Simulation summary

optB88-vdW//rev-vdW-DF2 predicts that the reaction Ir(MeCp)(chd)(g) + 24 H2O(g) → Ir(s) + 12 CO2(g) + 63/2 H2(g) (chd: 1,3-cyclohexadiene) (remark: this method missed its lab check, putting depositions too far uphill) has a ZPE-uncorrected reaction energy (electronic energies only) of 8.88 eV, a Gibbs free energy change at 200 °C for gaseous reactants and products each at 1 bar of -6.09 eV, a Gibbs free energy change at 300 °C for gaseous reactants and products each at 1 bar of -8.05 eV and a Gibbs free energy change at 400 °C for gaseous reactants and products each at 1 bar of -10.10 eV. rev-vdW-DF2 on r2SCAN+rVV10 geometries gives single Na atom on a freestanding 1L graphene sheet with no defects (remark: the same calculation in r2SCAN+rVV10 missed its lab check; may not be converged) a binding energy at the most stable site, relative to the free atom (positive = bound) of 0.71 eV and an energy at the penetration transition state, referenced to the free atom of 11.91 eV. HISS predicts that Ag substituting for Si in 4H-carborundum [P63mc] (h configuration on the Si sublattice, M(q = 0) = 3 μ_B, M(q = -1) = 2 μ_B) (remark: the spin is unsure; such values missed their lab check) has a vertical transition energy for radiative electron capture, initial charge state 0 of 1.60 eV, an optical ionization energy (vertical) for electron detrapping from charge -1 of 2.18 eV, a vertical emission energy for recombination of a valence band hole with the defect in charge state -1 of 1.50 eV and a vertical photoionization energy for hole emission from charge state 0 of 2.08 eV. PBE0-D3(BJ) gives the gas-phase reaction ZrCp2Me2 → ZrCpMe2 + Cp (remark: not checked against measurements) a bond dissociation enthalpy (BDE) at 298 K of 418.0 kJ/mol and a reaction entropy at 298 K and 1 bar of 246 J/(mol K). r2SCAN + transition-state theory with a kT/h prefactor gives model 2 of the a-SiO2/a-InGaZnO4 interface with a nearby oxygen vacancy (5.3 Å into the amorphous SiO2 from interface 2, total charge 0, reaction: Si-Si + H2 → Si-H + H-Si) (remark: one path at one site in one model; may include a change elsewhere in the stack; not checked against measurements) a decadic logarithm of the forward rate constant in 1/s, corrected for zero-point energy, at 125 °C of -7.4, a decadic logarithm of the forward rate constant in 1/s, corrected for zero-point energy, at 400 °C of 1.1, a log10 kr (s⁻¹, ZPE-corrected, T = 125 °C) of -30.2 and a log10 kr (s⁻¹, ZPE-corrected, T = 400 °C) of -12.3. PBE0-D3(BJ)//ωB97X-D3(BJ) gives gaseous W(CO)4(SMe2) (name: tetracarbonyl(dimethyl sulfide)tungsten) (remark: not checked against measurements) a VIE of 7.49 eV, an AIE of 7.24 eV, a VEA of 1.27 eV, an adiabatic electron affinity Eea of 1.48 eV and a negative-ion vertical detachment energy of 1.78 eV. HSE06 on r2SCAN geometries predicts that a Zn atom (bonded to 4 O and 1 H; to 4 O without the defect; 1.93 Å from the defect) at an O vacancy holding one H (charge -1; as H on metal; the missing O was bonded to 2 In, 1 Ga and 1 Zn; nearest metals Ga at 1.8 Å, Zn at 1.9 Å, In at 2.3 Å, In at 3.5 Å and In at 3.6 Å) in a-InGaZnO4 (cooling rate 270 K/ps) (remark: such values missed their lab check; a learned potential made the glass; metals trap two of the electrons, and in HSE06 such forms are almost never as stable as charge +1; includes a lasting rearrangement of the glass) has a zinc-67 quadrupolar coupling C_Q of 34.1 MHz. ωB97M-V//ωB97X-D3(BJ) gives the gas-phase dissociation Si(CF3)Cl⁻ → SiCl + CF3⁻ (remark: not checked against measurements) a ΔE_diss(0 K) of 2.86 eV.